[DFT-r2SCAN] low-density amorphous InGaZnO4 (5.24 g/cm³), Zn atom (bonded to 4 O at 1.96 to 2.02 Å), defect-free, quenched sample 4 (remark: such values missed their lab check; a learned potential made the glass; the sign means little, as η is near 1): ⁶⁷Zn quadrupolar coupling constant C_Q = 14.0 MHz, electric-field-gradient (EFG) asymmetry η = 0.90